DFT (PBEsol) run on α-cristobalite SiO2(101) with a single-silanol density of 4.9 nm⁻², band of the Si-O stretch of O bonded to Ga and Si (one mode per cell) at the reacting site after the step O-SiMe3* + GaMe3 → O-GaMe2* + SiMe4 (earlier: SiMe3(NMe2) binds at O-H and loses NMe2 as HNMe2), 1.6 nm² per periodic cell (remark: the product may have lower forms) finished: ⟨d⟩ of the stretching bonds = 1.611 angstrom